Computed values

r2SCAN meta-GGA predicts that a Zn atom (bonded to 4 O at 1.97 to 2.08 Å) in amorphous indium zinc oxide with an atomic In:Zn ratio of 1:2 (defect-free, quenched sample 4) (remark: such values missed their lab check; a learned potential made the glass) has a ⁶⁷Zn NMR quadrupolar coupling parameter C_Q of -18.1 MHz and a ηQ of 0.69.
r2SCAN meta-GGA predicts that a Zn atom (bonded to 4 O; 3.20 Å from the defect) at an O vacancy holding two H (charge +2; as one H on metal and a hydroxyl; the missing O was bonded to 4 Zn; nearest metals Zn at 1.9 Å, Zn at 1.9 Å, Zn at 2.0 Å, Zn at 2.0 Å and Ga at 3.6 Å) in In-Ga-Zn oxide (amorphous, 5:1:6 metal atomic ratio) (remark: such values missed their lab check; a learned potential made the glass; the sign means little, as η is near 1) has a ⁶⁷Zn NMR quadrupolar coupling parameter C_Q of 11.2 MHz and a ηQ of 0.94.
r2SCAN meta-GGA predicts that a Zn atom (bonded to 4 O; 3.74 Å from the defect) at an O vacancy (charge +2; the missing O was bonded to 1 In and 2 Zn; nearest metals Zn at 2.0 Å, In at 2.1 Å, Zn at 2.4 Å, Zn at 3.4 Å and Zn at 3.4 Å) in amorphous In-Zn oxide (In:Zn = 1:1) (remark: such values missed their lab check; a learned potential made the glass; includes a lasting rearrangement of the glass) has a ⁶⁷Zn NMR quadrupolar coupling parameter C_Q of 23.7 MHz and a ηQ of 0.76.
HSE06 on r²SCAN geometries predicts that a Zn atom (bonded to 4 O at 1.90 to 2.11 Å) in amorphous indium zinc oxide with an atomic In:Zn ratio of 2:1 (defect-free, quenched sample 7) (remark: such values missed their lab check; a learned potential made the glass; the sign means little, as η is near 1) has a ⁶⁷Zn NMR quadrupolar coupling parameter C_Q of -22.8 MHz.
HSE06 on r²SCAN geometries gives a Zn atom (bonded to 3 O and 1 H; to 4 O without the defect; 1.82 Å from the defect) at an O vacancy holding one H (charge +1; as H on metal; the missing O was bonded to 2 In and 2 Zn; nearest metals Zn at 1.9 Å, Zn at 1.9 Å, In at 2.1 Å, In at 2.5 Å and Zn at 3.7 Å) in In-Ga-Zn oxide (amorphous, 3:1:1 metal atomic ratio) (remark: such values missed their lab check; a learned potential made the glass) a ⁶⁷Zn NMR quadrupolar coupling parameter C_Q of 29.0 MHz.
HSE06 on r²SCAN geometries gives a Zn atom (bonded to 4 O at 1.91 to 2.01 Å) (the higher in coupling of 2 such) in amorphous indium zinc oxide with an atomic In:Zn ratio of 1:5 (defect-free, quenched sample 3) (remark: such values missed their lab check; a learned potential made the glass) a ⁶⁷Zn NMR quadrupolar coupling parameter C_Q of 19.1 MHz.
HSE06 on r²SCAN geometries predicts that a Zn atom (bonded to 4 O; 2.57 Å from the defect) at interstitial H (charge +1; as a hydroxyl; nearest metals Zn at 2.5 Å, Zn at 2.5 Å, Zn at 2.6 Å, In at 2.7 Å and In at 3.2 Å) in In-Ga-Zn oxide (amorphous, 2:1:3 metal atomic ratio) (remark: such values missed their lab check; a learned potential made the glass; includes a lasting rearrangement of the glass; the sign means little, as η is near 1) has a ⁶⁷Zn NMR quadrupolar coupling parameter C_Q of -23.7 MHz.
r2SCAN meta-GGA gives a Zn atom (bonded to 5 O at 2.03 to 2.19 Å) in In-Ga-Zn oxide (amorphous, 1:3:2 metal atomic ratio) (defect-free, quenched sample 8) (remark: such values missed their lab check; a learned potential made the glass) a ⁶⁷Zn NMR quadrupolar coupling parameter C_Q of 28.1 MHz and a ηQ of 0.30.
r2SCAN meta-GGA predicts that a Zn atom (bonded to 4 O; 3.28 Å from the defect) at interstitial H (charge +1; as a hydroxyl; nearest metals Zn at 2.3 Å, Zn at 2.5 Å, Zn at 2.5 Å, Zn at 2.6 Å and Zn at 2.7 Å) in amorphous gallium zinc oxide with an atomic Ga:Zn ratio of 1:5 (remark: such values missed their lab check; a learned potential made the glass) has a ⁶⁷Zn NMR quadrupolar coupling parameter C_Q of 24.2 MHz and a ηQ of 0.73.
HSE06 on r²SCAN geometries predicts that a Zn atom (bonded to 4 O; to 5 O without the defect; 3.68 Å from the defect) at interstitial H (charge +1; as a hydroxyl; nearest metals Zn at 2.3 Å, Zn at 2.5 Å, Ga at 2.6 Å, Zn at 2.8 Å and Zn at 2.9 Å) in amorphous Ga-Zn oxide (Ga:Zn = 1:2) (remark: such values missed their lab check; a learned potential made the glass) has a ⁶⁷Zn NMR quadrupolar coupling parameter C_Q of 15.7 MHz.
r2SCAN meta-GGA gives a Zn atom (bonded to 4 O; 3.99 Å from the defect) at an O vacancy holding one H (charge +1; as H on metal; the missing O was bonded to 1 In and 2 Ga; nearest metals Ga at 2.0 Å, In at 2.1 Å, Ga at 2.2 Å, Ga at 3.1 Å and In at 3.6 Å) in In-Ga-Zn oxide (amorphous, 1:4:1 metal atomic ratio) (remark: such values missed their lab check; a learned potential made the glass) a ⁶⁷Zn NMR quadrupolar coupling parameter C_Q of 18.2 MHz and a ηQ of 0.39.
LAK on r²SCAN geometries gives a Zn atom (bonded to 5 O; 3.25 Å from the defect) at interstitial H (charge +1; as a hydroxyl; nearest metals Ga at 2.5 Å, Ga at 2.5 Å, Ga at 2.8 Å, Zn at 3.1 Å and Zn at 3.3 Å) in amorphous Ga-Zn oxide (Ga:Zn = 5:1) (remark: such values missed their lab check; a learned potential made the glass) a ⁶⁷Zn NMR quadrupolar coupling parameter C_Q of 20.0 MHz.
LAK on r²SCAN geometries gives a Zn atom (neighbours O at 1.93, 1.95 and 1.99 Å; H at 1.65 Å; nearest metal Zn at 2.73 Å; 1.65 Å from the defect) at an O vacancy holding one H (charge -1; as H on metal; the missing O was bonded to 2 In and 2 Zn; nearest metals In at 2.0 Å, Zn at 2.0 Å, In at 2.1 Å, Zn at 2.3 Å and Ga at 3.4 Å) in In-Ga-Zn oxide (amorphous, 2:1:2 metal atomic ratio) (remark: such values missed their lab check; a learned potential made the glass; it may ionize in a larger cell; metals trap two of the electrons, and in HSE06 such forms are almost never as stable as charge +1) a ⁶⁷Zn NMR quadrupolar coupling parameter C_Q of 14.1 MHz and a ηQ of 0.71.
HSE06 on r²SCAN geometries gives a Zn atom (neighbours O at 1.90, 1.94 and 1.99 Å; H at 1.73 Å; nearest metal Ga at 2.63 Å; 1.73 Å from the defect) at an O vacancy with one H 2.8 Å away (charge -1; as H on metal; the missing O was bonded to 2 Ga and 1 Zn; the metals nearest to the vacant site are Ga at 1.5 Å, Ga at 1.5 Å, Zn at 2.6 Å, Ga at 3.5 Å and Zn at 3.5 Å) in amorphous Ga-Zn oxide (Ga:Zn = 2:1) (remark: such values missed their lab check; a learned potential made the glass; metals trap two of the electrons) a ⁶⁷Zn NMR quadrupolar coupling parameter C_Q of -20.2 MHz and a ηQ of 0.69.
LAK on r²SCAN geometries predicts that a Zn atom (bonded to 4 O; 2.56 Å from the defect) at interstitial H (charge -1; as a hydroxyl; nearest metals Zn at 2.2 Å, Zn at 2.3 Å, Ga at 2.4 Å, Ga at 2.5 Å and Zn at 2.6 Å) in amorphous Ga-Zn oxide (Ga:Zn = 1:1) (remark: such values missed their lab check; a learned potential made the glass; metals trap two of the electrons; includes a lasting rearrangement of the glass) has a ⁶⁷Zn NMR quadrupolar coupling parameter C_Q of 20.9 MHz.
HSE06 on r²SCAN geometries predicts that a Zn atom (bonded to 4 O; 3.87 Å from the defect) at an O vacancy (charge +2; the missing O was bonded to 1 In, 1 Ga and 1 Zn; nearest metals Ga at 1.8 Å, Zn at 2.1 Å, In at 2.4 Å, Zn at 3.3 Å and In at 3.4 Å) in amorphous In-Ga-Zn oxide (In:Ga:Zn = 5:1:3) (remark: such values missed their lab check; a learned potential made the glass) has a ⁶⁷Zn NMR quadrupolar coupling parameter C_Q of -19.0 MHz.